Simulation summary

With a mean-field microkinetic model on rev-vdW-DF2 (worse than guessing on published processes), we obtain for thermal (plasma-free) ALD of Rh on Rh(111), Rh(CH2CHCH2)(CO)2 + N2O chemistry (doses: 10 Pa for 2 s then 100 Pa for 10 s, with 5 s purges) (remark: this model missed its lab check; the model has no sink for the precursor's carbon, so any that stays limits growth; by-products leave only because the model's crowding weakens their binding; unlimited, CVD-like growth from an endless supply of gas, with solid C favoured) a net Rh atom uptake per ALD cycle at 300 °C of 16 atoms/nm² and a net Rh atom uptake per ALD cycle at 400 °C of 300 atoms/nm².